First-principles data

1. TaPt7 [P4/mmm, No. 123]: r2SCAN magnetic moment 0.00 μB per atom
2. Li3Ga5N6 [Cm]: HSEsol magnetic moment 0.00 μB per atom
3. Hg2Al2Te5 [C2, No. 5]: r2SCAN+rVV10 magnetic moment 0.00 μB per atom
4. Sr10Sb2Te7 [Cmcm]: r2SCAN+rVV10 magnetic moment 0.00 μB per atom
5. Ba2IrSbO6 [Fm-3m, No. 225]: HSE06 magnetic moment 0.00 μB per atom
6. NaZnAs [P4/nmm]: HSE06 magnetic moment 0.00 μB per atom
7. KNb2CS2 [R-3m]: r2SCAN magnetic moment 0.00 μB per atom
8. WGe2 [C2/m, No. 12]: r2SCAN magnetic moment 0.00 μB per atom